PBEsol on HSE06 geometries predicts that a substitutional magnesium impurity at the silicon site neighboring a substitutional nitrogen impurity at the oxygen site in α-quartz SiO2 (charge -1, spin 1, about C1 symmetry, nucleus: O with 1 Si at 1.56 Å and 1 Mg at 1.86 Å, 2.91 Å from the atom with the most spin) has an isotropic ¹⁷O hyperfine coupling a of -4.06 MHz, an axial ¹⁷O hyperfine coupling b (A∥ = a + 2b) of -3.38 MHz, a quadrupole coupling eQVzz/h of ¹⁷O of -2.14 MHz and a net spin on the atom (in its Voronoi cell) of 0.042 electrons. r²SCAN+rVV10//rev-vdW-DF2 gives the reaction NH2CH2CH2N* → NHCH2CH2N* + H* on Al/Ni-terminated NiAl(110) (remark: the same calculation in rev-vdW-DF2 missed its lab check) an activation barrier from the adsorbed reactant of 1.13 eV. scalar-relativistic r²SCAN gives a neutral Ar atom interacting with a neutral Ge atom in vacuum (lowest electronic state found, relative to the separate atoms) (remark: not checked against measurements) an interaction energy (0.2 Å apart) of 10732.1 eV, an interaction energy (0.25 Å apart) of 6582.9 eV, an interaction energy (0.3 Å apart) of 4251.2 eV, an interaction energy (0.35 Å apart) of 2892.2 eV, an interaction energy (0.4 Å apart) of 2062.3 eV and an interaction energy (0.45 Å apart) of 1520.8 eV. transition-state theory on optB88-vdW//r²SCAN+rVV10 gives the reaction benzotriazole → C6H4N3* + H* (by C-H scission) on pristine Mo(110) (1.12 nm² cell, gas at 10 Pa) (remark: r2SCAN+rVV10 missed its lab check on sticking probabilities; with estimated vibrations) a Arrhenius activation energy of the reaction from the adsorbed state (250 °C) of 0.69 eV, a log10 of the rate constant of the reaction from the adsorbed state in s⁻¹ (250 °C) of 6.6, a log10 of the reverse rate constant in s⁻¹ (250 °C) of 4.2 and a log10 of the reaction probability per collision (250 °C) of 0.0. hybrid DFT (HSE06) predicts that interstitial B in anatase TiO2 (space group I41/amd) has a distance from the B atom to its nearest neighbour, O (charge +3) of 1.37 Å. hybrid DFT (HSE06) gives Ir on Ga's site in InGaZnO4 (space group P2/m) (with its cations ordered, in its lowest form at each charge) (remark: the supercell may bias an open shell's anisotropy; not checked against measurements) a lowest principal value of the elastic dipole (positive if it expands the crystal) (charge +1, Fermi level at the valence band top) of 3.6 eV, a middle principal value of the elastic dipole (positive if it expands the crystal) (charge +1, Fermi level at the valence band top) of 8.0 eV and a highest principal value of the elastic dipole (positive if it expands the crystal) (charge +1, Fermi level at the valence band top) of 8.8 eV. DFT (r2SCAN) predicts that an O atom (neighbours Ga at 1.89 Å (which has 3 O), In at 2.17 Å (5 O), In at 2.24 Å (6 O), In at 2.26 Å (6 O); 2.8 Å from the defect) at an O vacancy (charge +1; the missing O was bonded to 2 In and 2 Ga; nearest metals Ga at 1.8 Å, Ga at 2.2 Å, In at 2.5 Å, In at 2.6 Å and In at 3.6 Å) in amorphous oxide of In and Ga in the atomic ratio 3:1 (remark: not checked against measurements; a learned potential made the glass; it may ionize in a larger cell; this form is never the stable one in HSE06) has an isotropic ¹⁷O hyperfine coupling of -56.6 MHz, a principal ¹⁷O hyperfine value (smallest in size) of -49.1 MHz, a principal ¹⁷O hyperfine value (middle in size) of -49.3 MHz and a principal ¹⁷O hyperfine value (largest in size) of -71.3 MHz. r²SCAN+rVV10 gives a cubic-derived (Fm-3m) HfO2 (100) film with 4 layers of metal ions and vacuum on both sides (bare) (remark: not checked against measurements; the film left that phase as it relaxed, and what it became depends on the search) a mean bond length of O bound to 2 cations (at the surface) of 2.01 Å, a mean Bader charge of O bound to 2 cations (at the surface) of -1.27 e, a mean bond length of O bound to 3 cations (at the surface) of 2.05 Å, a mean Bader charge of O bound to 3 cations (at the surface) of -1.28 e, a mean bond length of O bound to 4 cations (at the surface) of 2.22 Å and a mean Bader charge of O bound to 4 cations (at the surface) of -1.35 e. RPBE gives Al-substituting Ti at the [001] symmetric tilt Σ5 (310) grain boundary in CsCl-type IrAl (one solute atom per 0.85 nm²) (remark: not checked against measurements) a Rice-Wang change in the work of separation per solute atom (negative if embrittling) (solute at its most stable site on either fracture surface) of -0.08 eV. r²SCAN+rVV10 gives the etch step (*Si)2(*SiF)SiF + HF(g) → (*Si)(*SiF)SiF2 + *SiH (HF breaking the Si-Si back bond; doped with P; P in place of a subsurface Si, two bonds from the site) on Si(100)-(2×1), with one F on each dimer atom (1.18 nm² cell) (remark: a state is metallic, and so sensitive to the k-mesh) a zero-point correction to the activation barrier (from the adsorbed state) of -0.11 eV, a zero-point correction to the transition-state energy (relative to the separated reactants) of -0.06 eV and a zero-point correction to the adsorption energy before reaction of 0.05 eV. r²SCAN+rVV10 predicts that the reaction HfCp(OMe)3 → C8H13HfO3* + H* (by C-H scission; HfCp(OMe)3 = (cyclopentadienyl)trimethoxohafnium) at a full inhibitor layer of acetylacetone (enol) (bound by Hacac → C5H7O2* + ½ H2; 2.5 per nm²), less one molecule per cell, on pristine Ru(0001) (1.57 nm² cell) (remark: an unconfirmed saddle; other bonds change too) has a reacting C-H distance at the transition state of 1.34 Å, a reacting H-Ru distance at the transition state of 1.70 Å and a reacting C-Ru distance at the transition state of 2.21 Å. HSE06 on r²SCAN geometries gives an O atom (bonded to 2 In and 1 Zn; 2.49 Å from the defect) at interstitial H (charge -1; as H on metal; nearest metals Zn at 1.6 Å, In at 2.1 Å, Zn at 2.5 Å, Ga at 2.5 Å and Zn at 3.2 Å) in amorphous In-Ga-Zn oxide (In:Ga:Zn = 2:1:2) (remark: such values missed their lab check; a learned potential made the glass; usually not the lowest form at this charge; includes a lasting rearrangement of the glass) a quadrupole coupling C_Q of ¹⁷O of 5.17 MHz. DFT (r2SCAN) gives compositionally disordered face-centered cubic Al0.917Ga0.083 a lattice constant a of 4.001 Å, a mean Al-Al bond length of 2.828 Å, a mean Al-Ga bond length of 2.837 Å and a mean Ga-Ga bond length of 2.862 Å. RPBE//rev-vdW-DF2 gives the reaction Al(C2H5)(EtCp)* → Al(EtCp)* + C2H5* on Al/Co-terminated CoAl(110) (remark: the program warned about an electronic state) an activation barrier from the adsorbed reactant of 1.51 eV. a collision-limit estimate on CCSD(T)//PBE0-D3(BJ) predicts that the gas-phase reaction Ag(nacnac) → Ag + nacnac (nacnac: N,N'-dimethyl-2,4-pentanediiminato) (remark: not checked against measurements) has a log10 of an upper bound on the high-pressure rate constant in s⁻¹ (200 °C) of -6.7, a log10 of an upper bound on the high-pressure rate constant in s⁻¹ (300 °C) of -2.5 and a log10 of an upper bound on the high-pressure rate constant in s⁻¹ (400 °C) of 0.5. optB88-vdW on rev-vdW-DF2 geometries gives an ordered monolayer of the phosphonic acid C11H25O4P (R-PO(OH)2 → RPO3H* + H*, R = 11-hydroxyundecyl, H* on a surface anion) on pristine (111) face of Cu2O (3.23 molecules per nm², 1 per cell) (remark: not checked against measurements; a non-stoichiometric surface may be more stable; includes a rearrangement of the surface) a reaction energy per molecule (from the uncoated surface and the gas, negative if favourable) of -3.53 eV. detailed balance with unit sticking on r²SCAN+rVV10//rev-vdW-DF2 predicts that CH2CCH2* on Al/Rh-terminated RhAl(110) (remark: the same calculation in rev-vdW-DF2 missed its lab check on binding energies) has a log10 of the desorption rate constant in s⁻¹ (200 °C) of -0.9, a log10 of the desorption rate constant in s⁻¹ (300 °C) of 2.3 and a log10 of the desorption rate constant in s⁻¹ (400 °C) of 4.5. LAK on r²SCAN geometries gives an In atom (bonded to 6 O at 2.11 to 2.44 Å) (the lower in coupling of 2 such) in amorphous multicomponent oxide with In, Ga and Zn cations in a mole ratio of 2:1:1 (defect-free, quenched sample 4) (remark: such values missed their lab check, which had only other elements; a learned potential made the glass) a quadrupole coupling C_Q of ¹¹⁵In of -154 MHz. DFT (r2SCAN) predicts that wurtzite Al0.75Sc0.25N:Zr with 12.5% cation-site substitution and 4.17% of cation sites vacant for charge compensation (stress-free, one quasi-random Al28Sc12Zr6N48 cell) has a static permittivity perpendicular to c (at fixed strain) of 10.36 and a static permittivity along c (at fixed strain) of 17.44. ωB97M(2)//PBE0-D3(BJ) predicts that the gas-phase reaction SiH3OCH3 → SiHOCH3 + H2 (remark: not checked against measurements) has a reaction enthalpy at 298 K of 178.2 kJ/mol. r²SCAN+rVV10 gives tetragonal P42/nmc Hf0.5Zr0.5O2 with Y substituting 6.25% of the cation sites and charge-compensating vacancies on 1.56% of the O sites (clamped to the polar phase's (111) plane at -2% biaxial strain, in its own lowest orientation, one quasi-random Hf15Zr15Y2O63 cell) (remark: the tetragonal cell is distorted, and is tetragonal only on average) a mean Bader charge of Y of 2.26 e, a mean Bader charge of Hf of 2.73 e, a mean Bader charge of Zr of 2.69 e and a mean Bader charge of O of -1.36 e. r²SCAN ΔSCF on r²SCAN+rVV10 geometries predicts that an F atom (in F4Mo; bonded to Mo; one of 2 alike) of reacted MoF6 (split into F4Mo (on Si and Ti) and 2 × F (on Ti)) on clean C54 TiSi2(001) surface (coverage 0.64 per nm²) (remark: its lab check passed, but had no case like this; the thin slab distorts; the surface is metastable, as it has a lower form; other products may be lower) has a core-level F 1s binding energy (from the Fermi level, calibrated to one measured line) of 683.74 eV. r²SCAN+rVV10 predicts that the etch step CHF3(g) → CHF (on 1 N) + 2 F (each on 1 Si), with the surface's Si-N parted (CHF3 breaking its C-F bond) on adsorbate-free β-Si3N4(0001) (1.50 nm² cell) (remark: the surface is metastable, as it has a lower form; so low a frequency is only rough) has a lower bound on the transition state's imaginary frequency of 62 cm-1. hybrid DFT (HSE06) predicts that an aluminum-on-nitrogen antisite in 2H-AlN (charge 0, spin 1, about C3v symmetry, nucleus: N with 4 Al at 1.85 to 1.90 Å, 3.1 Å from the atom with the most spin, mean of 3 alike) has an isotropic ¹⁴N hyperfine coupling a of 1.24 MHz, an axial ¹⁴N hyperfine coupling b (A∥ = a + 2b) of 0.40 MHz, a quadrupole coupling eQVzz/h of ¹⁴N of -0.88 MHz, a field-gradient asymmetry η of 0.61, a net spin on the atom (in its Voronoi cell) of 0.015 electrons and a net s spin on the atom (in its PAW sphere) of 0.001 electrons.